Calculated properties

1. FeNi₃O₂₄P₆Sn₂ (R3, rhombohedral): r2SCAN+U iron site moment 3.94 μB
2. Ca₄Sr₃Zn (P4/mmm, tetragonal): r2SCAN meta-GGA zinc site moment 0.09 μB